Relaxed structures from a DFT study of interstitial Au at the perfect screw dislocation in Si (Fd-3m)

They can include metastable forms and reference structures, such as a clean host or a free molecule. Learned potentials proposed many of the starting structures, and made any amorphous part.

The defect in the dipole's cell (AuSi576, charge -1), relaxed in r2SCAN:
577
Lattice="20.3435 -18.8596 1.9249 19.8426 18.8596 -1.9245 0 0 15.3992" pbc="T T T"
Si 28.889 9.806 -0.965
Si 13.285 8.964 -0.681
Si 26.656 9.06 -0.737
Si 13.279 6.609 -0.619
Si 24.413 13.007 -0.579
Si 17.762 5.875 -0.456
Si 24.431 5.924 -0.535
Si 19.973 9.039 -0.491
Si 15.504 9.775 -0.546
Si 22.195 9.843 -0.536
Si 15.503 12.133 -0.512
Si 22.19 12.202 -0.485
Si 19.98 6.683 -0.448
Si 17.723 12.935 -0.44
Si 17.787 3.521 -0.314
Si 17.701 15.29 -0.309
Si 19.913 16.106 -0.29
Si 15.73 0.361 -0.022
Si 22.246 0.416 -0.021
Si 39.065 0.387 0.013
Si 19.857 18.458 -0.044
Si 13.566 -0.455 0.052
Si 5.601 0.443 0.081
Si 24.638 -3.498 0.404
Si 13.502 -2.814 0.362
Si 5.488 2.788 0.359
Si 34.506 3.467 0.373
Si 32.28 2.643 0.485
Si 11.317 -3.706 0.643
Si 26.858 -2.688 0.552
Si 7.718 3.513 0.61
Si 11.305 -6.025 0.715
Si 7.711 5.888 0.707
Si 30.014 6.635 0.82
Si 29.145 -9.025 0.931
Si 29.146 -6.659 0.862
Au 29.061 -0.065 0.939
Si 30.017 9.001 0.905
Si 9.054 -6.694 1.038
Si 9.926 9.021 0.981
Si 27.785 5.882 1.115
Si 9.925 6.657 1.056
Si 31.36 -5.881 1.199
Si 27.796 3.523 1.151
Si 12.162 9.764 1.198
Si 25.545 9.846 1.229
Si 31.339 -3.498 1.307
Si 25.545 12.21 1.296
Si 6.765 -2.666 1.376
Si 12.202 2.678 1.355
Si 14.409 5.842 1.351
Si 16.631 6.645 1.443
Si 23.322 6.704 1.403
Si 16.626 9.002 1.394
Si 23.317 9.061 1.37
Si 18.847 9.806 1.434
Si 14.38 12.916 1.401
Si 4.547 -3.489 1.497
Si 33.58 -2.8 1.544
Si 25.574 2.773 1.514
Si 14.423 3.484 1.497
Si 21.1 5.903 1.484
Si 18.84 12.162 1.477
Si 21.058 12.968 1.463
Si 10.285 -0.552 1.605
Si 18.912 2.735 1.645
Si 21.124 3.548 1.619
Si 21.032 15.322 1.603
Si 33.467 -0.458 1.829
Si 23.376 -0.378 1.926
Si 2.203 0.419 1.905
Si 12.402 0.353 1.886
Si 18.964 0.385 1.926
Si 25.561 0.429 1.875
Si 35.694 0.357 1.919
Si 16.765 -0.435 1.968
Si 6.68 -0.34 2.027
Si 19.16 -16.12 2.177
Si 21.37 -15.303 2.2
Si 21.281 -3.536 2.219
Si 16.827 -2.788 2.192
Si 21.35 -12.948 2.332
Si 19.088 -6.7 2.341
Si 14.616 -3.595 2.293
Si 23.493 -2.722 2.271
Si 35.645 2.703 2.251
Si 4.363 3.578 2.285
Si 16.877 -12.222 2.366
Si 23.568 -12.142 2.41
Si 16.873 -9.864 2.42
Si 23.568 -9.784 2.445
Si 19.095 -9.057 2.382
Si 14.627 -5.951 2.42
Si 21.307 -5.891 2.356
Si 14.652 -13.03 2.45
Si 25.794 -6.615 2.526
Si 10.154 -2.777 2.511
Si 31.143 3.453 2.546
Si 12.408 -9.106 2.614
Si 25.788 -8.972 2.585
Si 12.412 -6.754 2.626
Si 28.041 -3.463 2.609
Si 28.03 -5.837 2.723
Si 8.813 2.869 2.656
Si 31.146 5.823 2.68
Si 8.712 0.563 2.932
Si 28.893 9.81 2.884
Si 7.935 -5.872 3.03
Si 11.057 5.852 3.049
Si 32.508 -6.745 3.117
Si 28.904 2.804 3.074
Si 26.677 6.665 3.102
Si 26.669 9.034 3.112
Si 7.947 -3.502 3.152
Si 28.791 0.485 3.204
Si 11.059 3.485 3.186
Si 13.283 6.633 3.233
Si 13.279 8.994 3.17
Si 30.25 -2.741 3.272
Si 24.444 5.916 3.318
Si 15.504 9.781 3.303
Si 22.192 9.837 3.309
Si 15.5 12.137 3.335
Si 24.409 12.997 3.258
Si 24.468 3.562 3.447
Si 17.754 5.869 3.391
Si 19.975 6.676 3.398
Si 19.97 9.033 3.356
Si 22.188 12.194 3.361
Si 17.719 12.942 3.409
Si 34.71 -3.588 3.459
Si 3.398 -2.718 3.479
Si 15.562 2.695 3.479
Si 17.778 3.512 3.53
Si 17.699 15.298 3.541
Si 36.924 -2.783 3.556
Si 22.251 2.762 3.559
Si 19.91 16.109 3.562
Si 3.248 -0.377 3.817
Si 36.882 -0.429 3.785
Si 15.596 0.353 3.84
Si 22.303 0.412 3.835
Si 39.088 0.386 3.834
Si 19.846 18.46 3.824
Si 13.373 -0.462 3.936
Si 20.107 -0.402 3.864
Si 26.712 -0.354 3.855
Si 32.491 0.349 3.886
Si 5.411 0.438 3.896
Si 22.497 -16.091 4.099
Si 18.023 -15.346 4.131
Si 17.95 -3.571 4.132
Si 20.161 -2.754 4.114
Si 13.487 -2.808 4.211
Si 5.475 2.797 4.21
Si 34.52 3.483 4.243
Si 18.004 -12.99 4.271
Si 24.689 -12.927 4.337
Si 20.225 -12.18 4.265
Si 20.219 -9.823 4.309
Si 15.753 -6.731 4.332
Si 22.435 -6.66 4.307
Si 17.971 -5.926 4.26
Si 24.632 -3.494 4.265
Si 13.532 -12.255 4.425
Si 15.753 -9.089 4.361
Si 22.441 -9.017 4.355
Si 24.656 -5.853 4.409
Si 26.849 -2.685 4.409
Si 30.425 -0.592 4.369
Si 32.301 2.675 4.381
Si 26.911 -12.144 4.511
Si 13.535 -9.9 4.493
Si 26.912 -9.789 4.527
Si 11.256 -3.534 4.457
Si 7.658 3.688 4.496
Si 11.264 -5.91 4.55
Si 7.67 6.008 4.574
Si 29.149 -6.678 4.709
Si 30.016 6.639 4.672
Si 29.141 -9.037 4.776
Si 9.93 9.03 4.833
Si 30.019 9.003 4.752
Si 9.049 -6.683 4.893
Si 9.922 6.671 4.902
Si 31.408 -6.032 5.036
Si 27.793 5.886 5.014
Si 31.416 -3.716 5.116
Si 27.803 3.521 5.096
Si 12.166 9.764 5.076
Si 25.537 9.851 5.061
Si 25.534 12.21 5.138
Si 6.773 -2.697 5.195
Si 12.21 2.648 5.23
Si 14.407 5.83 5.196
Si 23.318 6.704 5.247
Si 16.625 9 5.241
Si 23.314 9.06 5.216
Si 4.552 -3.505 5.334
Si 14.429 3.468 5.348
Si 21.099 5.903 5.329
Si 16.628 6.641 5.292
Si 18.848 9.807 5.279
Si 18.844 12.164 5.322
Si 14.388 12.911 5.26
Si 21.064 12.973 5.309
Si 33.598 -2.812 5.394
Si 25.576 2.779 5.389
Si 21.042 15.33 5.448
Si 8.69 0.533 5.452
Si 18.909 2.736 5.487
Si 21.122 3.547 5.462
Si 6.573 -0.373 5.73
Si 33.68 -0.45 5.707
Si 18.974 0.384 5.739
Si 16.781 -0.435 5.762
Si 23.423 -0.372 5.801
Si 2.206 0.419 5.8
Si 25.63 0.437 5.757
Si 35.845 0.36 5.773
Si 12.291 0.322 5.878
Si 19.164 -16.123 6.018
Si 21.376 -15.311 6.044
Si 16.823 -2.786 6.031
Si 14.613 -3.597 6.136
Si 21.286 -3.529 6.076
Si 23.501 -2.716 6.135
Si 35.68 2.701 6.1
Si 4.36 3.578 6.139
Si 21.354 -12.955 6.179
Si 16.882 -12.214 6.221
Si 19.098 -9.05 6.234
Si 19.091 -6.694 6.196
Si 21.31 -5.885 6.21
Si 14.662 -13.019 6.315
Si 23.573 -12.151 6.26
Si 16.877 -9.857 6.273
Si 23.566 -9.795 6.294
Si 14.629 -5.952 6.26
Si 12.405 -9.096 6.437
Si 25.793 -9.012 6.431
Si 12.407 -6.738 6.428
Si 25.787 -6.65 6.373
Si 28.012 -3.508 6.449
Si 8.821 2.755 6.363
Si 31.128 3.47 6.419
Si 10.161 -2.887 6.502
Si 31.137 5.84 6.54
Si 28.015 -5.871 6.57
Si 28.889 9.811 6.73
Si 10.261 -0.581 6.781
Si 30.431 -0.63 6.794
Si 7.918 -5.87 6.884
Si 11.041 5.846 6.892
Si 26.646 6.729 6.937
Si 32.514 -6.747 7.015
Si 7.915 -3.504 7.028
Si 30.273 -2.936 6.985
Si 28.916 2.741 7.028
Si 11.028 3.478 7.008
Si 13.289 8.956 7.018
Si 26.653 9.076 6.953
Si 13.281 6.603 7.08
Si 24.411 13.011 7.108
Si 17.759 5.877 7.239
Si 24.433 5.928 7.166
Si 19.977 6.684 7.244
Si 19.971 9.041 7.204
Si 15.506 9.771 7.154
Si 22.194 9.845 7.156
Si 15.508 12.129 7.188
Si 22.189 12.204 7.211
Si 34.72 -3.594 7.311
Si 3.415 -2.716 7.319
Si 15.576 2.705 7.334
Si 24.449 3.574 7.304
Si 17.726 12.933 7.259
Si 36.931 -2.785 7.415
Si 22.235 2.767 7.408
Si 17.786 3.523 7.378
Si 17.707 15.287 7.391
Si 19.918 16.105 7.409
Si 32.448 0.314 7.611
Si 13.562 -0.454 7.745
Si 3.378 -0.373 7.675
Si 20.07 -0.4 7.707
Si 36.906 -0.434 7.676
Si 15.724 0.363 7.668
Si 22.274 0.415 7.676
Si 39.087 0.389 7.703
Si 19.865 18.458 7.654
Si 26.672 -0.356 7.776
Si 5.601 0.443 7.779
Si 22.492 -16.087 7.957
Si 18.045 -15.338 7.98
Si 17.941 -3.564 7.979
Si 20.152 -2.751 7.963
Si 28.814 0.538 7.997
Si 18.016 -12.984 8.119
Si 20.233 -12.176 8.112
Si 17.964 -5.92 8.11
Si 24.647 -3.494 8.119
Si 13.5 -2.813 8.059
Si 5.487 2.787 8.058
Si 34.53 3.47 8.081
Si 24.691 -12.926 8.197
Si 20.225 -9.82 8.157
Si 15.751 -9.083 8.213
Si 22.445 -9.014 8.203
Si 15.745 -6.726 8.183
Si 22.44 -6.657 8.158
Si 32.311 2.648 8.204
Si 13.525 -12.235 8.278
Si 13.523 -9.87 8.342
Si 24.662 -5.854 8.256
Si 11.316 -3.705 8.341
Si 26.87 -2.684 8.275
Si 7.718 3.511 8.309
Si 26.906 -12.125 8.41
Si 26.909 -9.774 8.406
Si 11.305 -6.024 8.413
Si 7.711 5.885 8.408
Si 30.013 6.668 8.526
Si 29.145 -9.032 8.633
Si 29.148 -6.668 8.564
Si 30.02 9.026 8.607
Si 9.054 -6.69 8.735
Si 9.928 9.014 8.683
Si 27.76 5.997 8.84
Si 9.926 6.651 8.757
Si 31.38 -5.942 8.902
Si 27.75 3.673 8.895
Si 12.169 9.742 8.903
Si 25.533 9.873 8.913
Si 31.382 -3.584 8.998
Si 25.539 12.229 8.986
Si 6.764 -2.665 9.074
Si 12.202 2.678 9.053
Si 14.409 5.842 9.053
Si 16.632 6.645 9.142
Si 23.311 6.714 9.096
Si 16.627 9.001 9.095
Si 23.312 9.071 9.066
Si 18.848 9.806 9.133
Si 14.387 12.908 9.104
Si 4.545 -3.486 9.191
Si 33.601 -2.811 9.241
Si 25.564 2.786 9.231
Si 14.424 3.485 9.196
Si 21.093 5.908 9.178
Si 18.841 12.161 9.178
Si 21.058 12.968 9.163
Si 10.284 -0.551 9.302
Si 18.902 2.738 9.338
Si 21.112 3.553 9.312
Si 21.032 15.322 9.305
Si 33.557 -0.46 9.517
Si 23.365 -0.364 9.647
Si 2.208 0.418 9.605
Si 12.402 0.353 9.583
Si 18.951 0.387 9.606
Si 25.551 0.441 9.647
Si 35.761 0.359 9.609
Si 16.755 -0.433 9.654
Si 6.678 -0.339 9.726
Si 19.169 -16.119 9.873
Si 21.377 -15.301 9.898
Si 21.283 -3.529 9.92
Si 16.824 -2.785 9.889
Si 21.353 -12.946 10.031
Si 19.091 -6.696 10.042
Si 14.614 -3.591 9.99
Si 23.493 -2.707 9.977
Si 35.675 2.704 9.95
Si 4.364 3.578 9.985
Si 16.885 -12.218 10.068
Si 23.57 -12.141 10.11
Si 16.877 -9.86 10.12
Si 23.569 -9.782 10.145
Si 19.099 -9.053 10.082
Si 14.628 -5.946 10.118
Si 21.31 -5.885 10.057
Si 14.662 -13.026 10.154
Si 25.793 -6.614 10.229
Si 10.154 -2.774 10.209
Si 31.157 3.491 10.232
Si 12.412 -9.093 10.314
Si 25.788 -8.972 10.287
Si 12.415 -6.745 10.325
Si 28.041 -3.469 10.324
Si 28.029 -5.843 10.424
Si 8.813 2.868 10.357
Si 31.154 5.854 10.377
Si 28.846 0.561 10.493
Si 8.711 0.562 10.632
Si 28.89 9.829 10.586
Si 7.934 -5.867 10.727
Si 28.907 2.88 10.737
Si 32.522 -6.773 10.824
Si 11.059 5.85 10.751
Si 26.631 6.764 10.791
Si 26.647 9.105 10.809
Si 7.947 -3.499 10.85
Si 30.279 -2.808 10.917
Si 11.061 3.483 10.887
Si 13.285 6.631 10.939
Si 13.28 8.991 10.881
Si 24.425 5.939 11.014
Si 15.506 9.779 11.006
Si 22.19 9.84 11.009
Si 15.501 12.135 11.041
Si 24.409 12.998 10.961
Si 24.434 3.583 11.142
Si 17.753 5.87 11.092
Si 19.973 6.678 11.098
Si 19.969 9.034 11.056
Si 22.187 12.196 11.062
Si 17.72 12.94 11.112
Si 34.719 -3.595 11.161
Si 3.398 -2.72 11.179
Si 15.561 2.697 11.179
Si 17.775 3.513 11.23
Si 17.697 15.296 11.248
Si 36.933 -2.788 11.257
Si 22.224 2.774 11.256
Si 19.908 16.108 11.266
Si 3.247 -0.379 11.52
Si 20.063 -0.402 11.549
Si 36.907 -0.434 11.49
Si 15.597 0.355 11.536
Si 22.237 0.422 11.516
Si 32.579 0.375 11.529
Si 39.105 0.386 11.537
Si 19.842 18.459 11.535
Si 13.374 -0.46 11.634
Si 26.859 -0.265 11.604
Si 5.41 0.438 11.599
Si 30.49 -0.577 11.736
Si 22.499 -16.091 11.799
Si 18.045 -15.341 11.831
Si 17.946 -3.57 11.829
Si 20.154 -2.752 11.811
Si 13.488 -2.804 11.91
Si 5.475 2.797 11.91
Si 34.541 3.492 11.932
Si 18.015 -12.984 11.971
Si 24.69 -12.927 12.037
Si 20.233 -12.173 11.965
Si 20.226 -9.815 12.009
Si 15.754 -6.726 12.031
Si 22.447 -6.643 12.007
Si 17.971 -5.924 11.959
Si 24.657 -3.451 11.961
Si 32.326 2.688 12.049
Si 13.542 -12.24 12.123
Si 15.758 -9.082 12.061
Si 22.449 -9.005 12.055
Si 24.669 -5.821 12.109
Si 26.882 -2.625 12.121
Si 26.912 -12.145 12.211
Si 13.54 -9.888 12.192
Si 26.912 -9.79 12.226
Si 11.265 -5.901 12.25
Si 11.257 -3.527 12.156
Si 7.659 3.688 12.197
Si 7.671 6.008 12.274
Si 29.149 -6.681 12.409
Si 30.013 6.658 12.365
Si 30.02 9.017 12.45
Si 29.142 -9.039 12.475
Si 9.93 9.032 12.534
Si 9.05 -6.669 12.593
Si 9.923 6.672 12.602
Si 31.409 -6.036 12.726
Si 27.748 3.645 12.696
Si 27.761 5.975 12.658
Si 31.418 -3.722 12.805
Si 12.16 9.78 12.78
Si 25.532 9.864 12.78
Si 25.532 12.219 12.85
Si 6.774 -2.697 12.897
Si 12.212 2.648 12.932
Si 14.409 5.829 12.901
Si 16.627 8.999 12.944
Si 23.31 9.066 12.92
Si 4.553 -3.504 13.036
Si 21.093 5.907 13.032
Si 16.63 6.64 12.995
Si 23.311 6.711 12.951
Si 18.849 9.806 12.983
Si 18.844 12.163 13.025
Si 14.382 12.918 12.961
Si 21.064 12.972 13.012
Si 33.596 -2.807 13.086
Si 25.557 2.788 13.063
Si 14.432 3.467 13.052
Si 8.692 0.533 13.153
Si 18.901 2.737 13.189
Si 21.111 3.552 13.166
Si 21.042 15.328 13.151
Si 6.574 -0.372 13.431
Si 33.687 -0.444 13.395
Si 18.962 0.385 13.44
Si 25.517 0.426 13.403
Si 16.774 -0.434 13.464
Si 23.326 -0.365 13.47
Si 2.204 0.416 13.507
Si 35.851 0.361 13.467
Si 12.297 0.322 13.581
Si 19.171 -16.123 13.722
Si 21.381 -15.311 13.746
Si 16.823 -2.785 13.731
Si 14.613 -3.594 13.836
Si 21.282 -3.529 13.771
Si 23.489 -2.703 13.823
Si 35.677 2.701 13.798
Si 4.36 3.578 13.841
Si 21.357 -12.954 13.88
Si 16.888 -12.209 13.919
Si 19.1 -9.048 13.934
Si 19.091 -6.694 13.894
Si 21.308 -5.884 13.908
Si 14.669 -13.013 14.011
Si 23.575 -12.149 13.959
Si 16.88 -9.853 13.972
Si 23.568 -9.792 13.993
Si 14.63 -5.949 13.96
Si 28.412 0.505 13.955
Si 12.407 -9.088 14.135
Si 25.794 -9.007 14.128
Si 12.408 -6.732 14.127
Si 25.79 -6.643 14.068
Si 28.01 -3.501 14.129
Si 8.822 2.756 14.063
Si 31.125 3.459 14.069
Si 10.163 -2.885 14.203
Si 30.48 -0.611 14.217
Si 31.132 5.83 14.223
Si 28.017 -5.864 14.266
Si 10.264 -0.579 14.483
Si 28.874 2.761 14.505
Si 7.918 -5.867 14.588
Si 30.258 -2.889 14.634
Si 11.041 5.848 14.592
Si 26.652 6.708 14.646
Si 32.502 -6.724 14.722
Si 7.917 -3.501 14.73
Si 11.028 3.479 14.709
Si 34.705 -3.586 15.013
Si 3.416 -2.719 15.023
Si 15.578 2.703 15.039
Si 24.447 3.57 14.991
Si 36.918 -2.781 15.118
Si 22.232 2.766 15.107
Si 32.411 0.322 15.273
Si 3.378 -0.375 15.38
Si 20.052 -0.401 15.414
Si 26.662 -0.372 15.386
Si 36.876 -0.431 15.39
Si 22.492 -16.089 15.66
Si 18.043 -15.338 15.68
Si 17.94 -3.566 15.679
Si 20.15 -2.752 15.661
Si 18.015 -12.984 15.819
Si 20.233 -12.177 15.812
Si 17.963 -5.922 15.809
Si 24.692 -12.925 15.897
Si 20.224 -9.822 15.857
Si 15.749 -9.085 15.911
Si 22.444 -9.016 15.902
Si 15.744 -6.728 15.883
Si 22.438 -6.66 15.855
Si 13.52 -12.237 15.97
Si 13.521 -9.872 16.038
Si 24.659 -5.856 15.951
Si 26.906 -12.122 16.109
Si 26.91 -9.77 16.104
